{"formula": "α-Ga₂O₃", "sg": "R3̄c", "case": "substitutional Si on the O site (SiO)", "xc": "r2SCAN with HSE06 band edges", "remark": "an unsure finite-size correction; the host's gap may be too narrow", "transition level above valence band (+6/+4) [eV]": 2.40, "transition level below conduction band (+6/+4) [eV]": 2.24, "transition level above valence band (+4/+2) [eV]": 3.68, "transition level below conduction band (+4/+2) [eV]": 0.96}
{"formula": "Ti adatom on freestanding monolayer 1T-ZrSe₂", "xc": "rev-vdW-DF2", "remark": "such values missed their lab check", "transition level above valence band (+2/+1) [eV]": 0.04, "transition level below conduction band (+2/+1) [eV]": 0.41, "transition level relative to the vacuum level (+2/+1) [eV]": -5.72, "transition level above valence band (+1/0) [eV]": 0.23, "transition level below conduction band (+1/0) [eV]": 0.23, "transition level relative to the vacuum level (+1/0) [eV]": -5.53}
{"formula": "4H-SiC", "case": "F–vacancy complex (FC–VSi), hexagonal (h) Si site and quasicubic (k) C site, spin moment 2 μB (q = +1) and 1 μB (q = 0), metastable at q = 0", "xc": "HISS", "remark": "this method missed its lab check", "transition level above valence band (+1/0) [eV]": 2.07, "transition level below conduction band (+1/0) [eV]": 1.61}
{"formula": "alpha-Al2O3", "sg": "R-3c", "case": "Pt on Al's site", "xc": "DD-RSH-CAM", "remark": "spin-orbit coupling matters here, and is left out; less sure for a partly filled d or f shell; the carriers may be the host's own; a charge may not be stable; the host's gap may be too wide", "transition level above valence band (+2/+1) [eV]": 1.12, "transition level below conduction band (+2/+1) [eV]": 8.86}
{"formula": "monoclinic HfO₂", "case": "interstitial Mo atom (Moᵢ), total magnetic moment 1 μB for q = +5 and 2 μB for q = +4", "xc": "HSE06 hybrid DFT", "remark": "the spin is unsure; an unsure charge correction", "transition level above valence band (+5/+4) [eV]": 1.30, "transition level below conduction band (+5/+4) [eV]": 4.42}
{"formula": "Ga_S point defect in suspended monolayer 2H-WS₂", "xc": "dielectric-dependent range-separated hybrid r2SCAN", "remark": "such values missed their lab check", "transition level above valence band (-1/-2) [eV]": 3.07, "transition level below conduction band (-1/-2) [eV]": -0.15, "transition level relative to the vacuum level (-1/-2) [eV]": -3.36}
{"formula": "alpha-CaF₂", "case": "interstitial Ti atom (Tiᵢ)", "xc": "G0W0@r2SCAN + r2SCAN relaxation energies", "remark": "a lower state may be missing; less sure for a partly filled d or f shell; the host's gap may be too narrow; not converged with the cell's size; not checked against measurements", "transition level above valence band (+1/0) [eV]": 10.46}
{"formula": "zincblende AlP", "case": "interstitial Mo atom (Moᵢ)", "xc": "HSE06 hybrid DFT", "remark": "a lower state may be missing; less sure for a partly filled d or f shell; this method missed its lab check", "transition level above valence band (+2/+1) [eV]": 0.59, "transition level below conduction band (+2/+1) [eV]": 1.69, "transition level above valence band (+1/0) [eV]": 1.23, "transition level below conduction band (+1/0) [eV]": 1.05}
{"formula": "O at an interstitial site in amorphous In-Zn oxide (In:Zn = 1:1 at. ratio)", "case": "at a site where it rests at charge 0 as a peroxide ion, with O bonded to Zn at 2.04 Å, In at 2.21 Å, Zn at 2.27 Å, and O bonded to Zn at 2.07 Å, In at 2.17 Å, Zn at 2.28 Å", "xc": "HSE06 hybrid DFT", "remark": "a learned potential made the glass; not checked against measurements, and a related check on crystals missed; one site in one model", "transition level above valence band (0/-2) [eV]": 1.47}
{"formula": "wurtzite AlN", "case": "substitutional Ge on the Al site (GeAl), total magnetic moment 1 μB for q = 0 and 0 μB for q = -1", "xc": "DD-r2SCAN", "remark": "one charge is never the lowest (negative U)", "transition level above valence band (0/-1) [eV]": 4.85, "transition level below conduction band (0/-1) [eV]": 1.80}
{"formula": "ZnGaInO₄", "sg": "P2/m", "case": "H–O complex (Hᵢ–Oᵢ), cation-ordered structure, total magnetic moment 1 μB for q = +2 and 0 μB for q = +1, metastable configuration at q = +1", "xc": "DD-r2SCAN", "remark": "the pair isn't bound at some charges", "transition level above valence band (+2/+1) [eV]": 1.05, "transition level below conduction band (+2/+1) [eV]": 3.03}
{"formula": "Cu2O", "sg": "Pn-3m", "case": "Ti on Cu's site", "xc": "HSE06 hybrid DFT", "remark": "spin-orbit coupling matters here, and is left out; less sure for a partly filled d or f shell; this method missed its lab check", "transition level above valence band (+2/+1) [eV]": 0.47, "transition level below conduction band (+2/+1) [eV]": 1.56}
{"formula": "wurtzite GaN", "sg": "P6₃mc", "case": "Cd–vacancy complex (CdGa–VN), total magnetic moment 0 μB for q = +2 and 1 μB for q = +1", "xc": "r2SCAN meta-GGA", "remark": "one charge is never the lowest (negative U); this method missed its lab check", "transition level above valence band (+2/+1) [eV]": 0.06, "transition level below conduction band (+2/+1) [eV]": 2.30}
{"formula": "N_S in the top S plane paired with the nearest-site N_S in the bottom plane of free-standing ML 2H-MoS₂", "xc": "r2SCAN+rVV10 with spin–orbit coupling", "remark": "such values missed their lab check", "transition level above valence band (0/-1) [eV]": 1.43, "transition level below conduction band (0/-1) [eV]": 0.29, "transition level relative to the vacuum level (0/-1) [eV]": -4.69, "transition level above valence band (-1/-2) [eV]": 1.87, "transition level below conduction band (-1/-2) [eV]": -0.15, "transition level relative to the vacuum level (-1/-2) [eV]": -4.25}
{"formula": "ferroelectric orthorhombic ZrO₂", "case": "interstitial Co atom (Coᵢ)", "xc": "G0W0@r2SCAN + r2SCAN relaxation energies", "remark": "a lower state may be missing; less sure for a partly filled d or f shell; the carriers may be the host's own; a charge may not be stable; the host's gap may be too narrow; not converged with the cell's size; not checked against measurements", "transition level above valence band (+4/+3) [eV]": 0.31}
{"formula": "diamond cubic Si", "sg": "Fd-3m", "case": "Al on Si's site next to Ga on Si's site, in its lowest form at each charge", "xc": "HSE06 hybrid DFT", "transition level above valence band (0/-1) [eV]": 0.50, "pressure coefficient of the transition level's height above the valence band (0/-1) [meV/GPa]": -11, "pressure coefficient of the transition level's depth below the conduction band (0/-1) [meV/GPa]": -6}
{"formula": "zincblende GaP", "case": "substitutional Sn on the P site (SnP)", "xc": "HSE06 hybrid DFT", "remark": "not checked against measurements", "transition level above valence band (+1/0) [eV]": 0.27, "transition level below conduction band (+1/0) [eV]": 1.99, "transition level above valence band (0/-1) [eV]": 0.70, "transition level below conduction band (0/-1) [eV]": 1.56, "measured": "GaP (F-43m): defect level below the conduction band = 0.072 eV (for Sn, donor); GaP (zincblende, F-43m): defect level below the conduction band = 65 meV (for Sn, donor)"}
{"formula": "cubic Y₂O₃", "case": "substitutional Hf on the Y site (HfY), lowest formation energy configuration for each q", "xc": "HSE06 hybrid DFT", "remark": "its two charges lie on unlike sites or axes; not checked against measurements", "transition level above valence band (0/-1) [eV]": 5.48, "pressure coefficient of the transition level's height above the valence band (0/-1) [meV/GPa]": 29, "pressure coefficient of the transition level's depth below the conduction band (0/-1) [meV/GPa]": 0}
{"formula": "vanadium on W's site beside O on Se's site in free-standing monolayer 2H-WSe2", "xc": "dielectric-dependent range-separated hybrid r2SCAN", "remark": "such values missed their lab check", "transition level above valence band (0/-1) [eV]": 0.99, "transition level below conduction band (0/-1) [eV]": 1.59, "transition level relative to the vacuum level (0/-1) [eV]": -4.78}
{"formula": "hexagonal La2O3", "sg": "P-3m1", "case": "interstitial W", "xc": "DD-RSH-CAM", "remark": "a lower state may be missing; spin-orbit coupling matters here, and is left out; less sure for a partly filled d or f shell; r2SCAN misplaces the host's 4f levels; an unsure finite-size correction; the host's gap may be too wide; this method missed its lab check", "transition level above valence band (+6/+4) [eV]": 3.04, "transition level below conduction band (+6/+4) [eV]": 3.24}
{"formula": "N-for-Se substitution in a freestanding 1T-phase SnSe₂ monolayer", "xc": "r2SCAN+rVV10", "remark": "such values missed their lab check", "transition level above valence band (0/-1) [eV]": 0.76, "transition level below conduction band (0/-1) [eV]": 0.34, "transition level relative to the vacuum level (0/-1) [eV]": -5.57}
{"formula": "substitutional defect Bi_O in an unsupported BiOCl sheet one monolayer thick", "xc": "dielectric-dependent range-separated hybrid r2SCAN", "remark": "the same atoms are lower as another defect; such values missed their lab check", "transition level above valence band (+1/-1) [eV]": 2.87, "transition level below conduction band (+1/-1) [eV]": 2.06, "transition level relative to the vacuum level (+1/-1) [eV]": -5.93}
{"formula": "alpha-TeO2", "sg": "P41212", "case": "Mo on Te's site", "xc": "DD-RSH-CAM", "remark": "less sure for a partly filled d or f shell; the host's gap may be too wide", "transition level above valence band (+2/0) [eV]": 2.35, "transition level below conduction band (+2/0) [eV]": 2.58, "transition level above valence band (0/-1) [eV]": 2.71, "transition level below conduction band (0/-1) [eV]": 2.22, "transition level above valence band (-1/-2) [eV]": 3.47, "transition level below conduction band (-1/-2) [eV]": 1.46}
{"formula": "nitrogen substituting for oxygen in amorphous indium gallium zinc oxide (In:Ga:Zn = 3:1:2)", "case": "O site coordinated by one Ga (1.88 Å), one Zn (2.01 Å) and two In (2.10, 2.16 Å) in the pristine host", "xc": "r2SCAN meta-GGA", "remark": "a learned potential made the glass; not checked against measurements, and a related check on crystals missed; one site in one model; may include the glass's own relaxation", "transition level above valence band (+1/-1) [eV]": 0.69}